SnSSe (Se-Sn-S from the bottom) on PtSe2 at an upper-layer sliding of 7/12 of the long cell diagonal from AbC CbA stacking, AbC AcB at 1/3, sites lettered bottom first, anions capitalized, common strained lattice | r²SCAN+rVV10 (remark: not checked against measurements) | energy difference relative to the AbC AcB stacking configuration: 2.79 meV per unit cell | d_int (distance between the layers' facing atomic planes): 3.202 angstrom | dipole potential step (upper vacuum relative to lower vacuum): -250.6 mV
a bilayer of SnSSe (Se-Sn-S from the bottom) on ZrSe2 in AbC BaC stacking, sites lettered from the bottom, anions in capitals, strained to a common lattice | r²SCAN+rVV10 (remark: not checked against measurements) | energy difference relative to the AbC AcB stacking configuration: 15.02 meV per unit cell | d_int (distance between the layers' facing atomic planes): 3.214 angstrom | dipole potential step (upper vacuum relative to lower vacuum): -335.4 mV | ω_shear (rigid layers): 12.2 1/cm | rigid-layer breathing mode frequency: 29.7 1/cm | transferred electron density Δn (bottom layer → top layer): 1.27 ×10¹² cm⁻²
HfSSe-on-HfS2 bilayer, AbC CbA stacked, with the HfSSe layer ordered Se-Hf-S upward, sites labeled bottom to top, uppercase for anions and lowercase for cations, strained to the same lattice parameter | rev-vdW-DF2 (remark: not checked against measurements; sensitive to the choice of valence shells) | energy difference relative to the AbC AcB stacking configuration: 64.00 meV per unit cell | d_int (distance between the layers' facing atomic planes): 3.565 angstrom
a bilayer of BiTeBr (Te-Bi-Br from the bottom) in AbC BaC stacking, sites lettered from the bottom, anions in capitals | rev-vdW-DF2 (remark: not checked against measurements; sensitive to the choice of valence shells) | energy difference relative to the AbC AcB stacking configuration: -4.25 meV per unit cell | d_int (distance between the layers' facing atomic planes): 3.056 angstrom
antiparallel bilayer of CdI2-type ZnBr2 on PtSe2 with its upper layer shifted 5/6 of the cell's long diagonal from AbC CbA stacking, AbC AcB at 1/3, sites lettered bottom first, anions capitalized, common strained lattice | r²SCAN+rVV10 (remark: not checked against measurements) | energy difference relative to the AbC AcB stacking configuration: 35.45 meV per unit cell | d_int (distance between the layers' facing atomic planes): 3.589 angstrom | dipole potential step (upper vacuum relative to lower vacuum): 112.3 mV
ZrS2-supported HfSSe layer (Se-Hf-S upward) in AbC BaC registry, sites labeled bottom to top, uppercase for anions and lowercase for cations, strained to the same lattice parameter | rev-vdW-DF2 (remark: not checked against measurements; sensitive to the choice of valence shells) | energy difference relative to the AbC AcB stacking configuration: 5.64 meV per unit cell | d_int (distance between the layers' facing atomic planes): 3.063 angstrom